a TiSi2/GaSb(110) Schottky contact was studied in r2SCAN, where its interface energy E_int equals 1.28 J/m2.
an Al/InP(100) Schottky contact was studied in r2SCAN, where its interface energy E_int equals 0.538 J/m2.
a K/BP(110) Schottky contact was studied in r2SCAN, where its interface energy E_int equals 0.938 J/m2.
Rh2Si on AlGaSb2(001) was studied in r2SCAN, where its interface energy E_int equals 0.315 J/m2.
Within r2SCAN, a TiSi/InP(110) Schottky contact is found to have an interface energy E_int of 0.458 J/m2.
Within r2SCAN, W on CdSe(0001) is found to have an interface energy E_int of 1.74 J/m2.
a Pt2Si/Si(100) Schottky contact, with Mo segregated at the interface was studied in r2SCAN, where its interface energy E_int equals 0.720 J/m2.
Within r2SCAN, a Hf/SiGe(100) Schottky contact is found to have an interface energy E_int of -1.05 J/m2.
Sb on Ge(111) was studied in r2SCAN, where its interface energy E_int equals 0.353 J/m2.
a Rh/AlGaAs2(001) Schottky contact was studied in r2SCAN, where its interface energy E_int equals -0.125 J/m2.
Within r2SCAN, an ErSb/ZnSe(001) Schottky contact is found to have an interface energy E_int of -0.163 J/m2.
a Ta/Si(100) Schottky contact was studied in r2SCAN, where its interface energy E_int equals -0.196 J/m2.
a PtGe2/Ge(100) Schottky contact was studied in r2SCAN, where its interface energy E_int equals 0.911 J/m2.
Within r2SCAN, a Ca/CdS(0001) Schottky contact is found to have an interface energy E_int of -5.09 J/m2.
ScAs on InAs(001) was studied in r2SCAN, where its interface energy E_int equals 0.945 J/m2.
Within r2SCAN, a RhGe/ZnS(110) Schottky contact is found to have an interface energy E_int of 1.44 J/m2.
Sr on ZnTe(110) was studied in r2SCAN, where its interface energy E_int equals -3.81 J/m2.
Within r2SCAN, Gd on InGaP2(001) is found to have an interface energy E_int of -3.91 J/m2.
an Ir/CdSe(0001) Schottky contact was studied in r2SCAN, where its interface energy E_int equals 1.67 J/m2.
a Sr/InAlAs2(110) Schottky contact was studied in r2SCAN, where its interface energy E_int equals -2.47 J/m2.
a Hf/BAs(001) Schottky contact was studied in r2SCAN, where its interface energy E_int equals -0.394 J/m2.
ErSb on AlGaSb2(001) was studied in r2SCAN, where its interface energy E_int equals 0.504 J/m2.
Within r2SCAN, a CaGe/Ge(111) Schottky contact is found to have an interface energy E_int of 0.647 J/m2.
LaSi2 on InAs(001) was studied in r2SCAN, where its interface energy E_int equals -0.597 J/m2.